r²SCAN run on In2Ga4NP4As in P1, triclinic finished: hole effective mass (harmonic mean over directions) = 0.227 mₑ, highest phonon frequency at q = 0 for the cell used in the calculation = 542.1 cm-1, In6NP4As–Ga6NP4As mixing energy (R3 endmembers as reference) = -7.322 meV/atom
PBEsol run on BaPdF6 in Fm-3m, cubic (remark: doubtful) finished: hole effective mass (harmonic mean over directions) = 7.084 mₑ
LAK run on MgYNS in P4/mmm finished: hole effective mass (harmonic mean over directions) = 0.413 mₑ
r²SCAN run on Li2AcBSe4 in I-42m, tetragonal finished: hole effective mass (harmonic mean over directions) = 0.631 mₑ, highest phonon frequency at q = 0 for the cell used in the calculation = 553.2 cm-1
vdW-DF-cx run on RbPN2 in Fd-3m, cubic (remark: doubtful) finished: hole effective mass (harmonic mean over directions) = 0.680 mₑ
LDA run on Mg2AgInTe4 in I-42m, tetragonal finished: hole effective mass (harmonic mean over directions) = 0.227 mₑ
r²SCAN run on YGaAl3N5 in Imm2, orthorhombic finished: hole effective mass (harmonic mean over directions) = 1.200 mₑ
TASK run on AuGaSe2 in I-42m, tetragonal finished: hole effective mass (harmonic mean over directions) = 0.548 mₑ
WC run on Ba2MnH7 in Cm finished: hole effective mass (harmonic mean over directions) = 5.393 mₑ
r2SCAN+D3(BJ)-ATM run on BiGaSb2S6 in R3m, rhombohedral finished: hole effective mass (harmonic mean over directions) = 1.055 mₑ
r²SCAN run on ScSbO4 in Cmmm, orthorhombic finished: hole effective mass (harmonic mean over directions) = 1.688 mₑ
r²SCAN run on TiAuAl in F-43m, cubic finished: hole effective mass (harmonic mean over directions) = 1.625 mₑ
TASK run on Ge3SeTe2 in P3m1, trigonal finished: hole effective mass (harmonic mean over directions) = 0.221 mₑ
PBEsol run on CsMgBeF5 in P1, triclinic (remark: doubtful) finished: hole effective mass (harmonic mean over directions) = 5.599 mₑ
PBEsol run on Ba2PbF6 in Immm finished: hole effective mass (harmonic mean over directions) = 2.998 mₑ, VRH shear modulus G = 24.68 GPa, E_Hill = 65.85 GPa, ν_H = 0.334, polycrystalline longitudinal sound velocity = 4.086 km/s
SOGGA run on MgZnCdSe3 in P1, triclinic finished: hole effective mass (harmonic mean over directions) = 0.290 mₑ